Computed values

DFT-r2SCAN predicts that a (100)-oriented slab of Y2Ni2Sn (~7 Å thick, indexed on the ordered crystal's axes, outermost Ni replaced by Ir) (remark: doubtful) has a density of states within about 0.2 eV of the Fermi energy of 0.656 states/eV per atom.
HISS gives Ag3Te in P6_3/mmc a density of states within about 0.2 eV of the Fermi energy of 0.107 states/eV per atom.
r2SCAN+SOC gives the (100) surface plane of HfTaNb in I4mm (8.4 Å thick layer) a density of states within about 0.2 eV of the Fermi energy of 1.191 states/eV per atom.
AM05 gives the (110) surface plane of TiMnFePt in F-43m (8.5 Å thick layer) (remark: doubtful) a density of states within about 0.2 eV of the Fermi energy of 0.869 states/eV per atom, a spin polarisation near the Fermi level of -5.37 % and a max. atomic spin moment ms of 3.546 Bohr magnetons.
DFT-HSE06 gives the (11-20) surface plane of La2IrAg in R-3m (4.2 Å thick layer) a density of states within about 0.2 eV of the Fermi energy of 0.496 states/eV per atom.
mTASK predicts that the (110) surface plane of Sr2PdAg in Fm-3m (7.9 Å thick layer) has a density of states within about 0.2 eV of the Fermi energy of 0.467 states/eV per atom.
DFT-PBEsol gives the (001) surface plane of AgIn4 in I4/m (4.9 Å thick layer) (remark: doubtful) a density of states within about 0.2 eV of the Fermi energy of 0.664 states/eV per atom.
v2-sregTM predicts that the (0001) surface plane of Co2AlGe2 in P-3m1 (4.7 Å thick layer) has a density of states within about 0.2 eV of the Fermi energy of 0.511 states/eV per atom.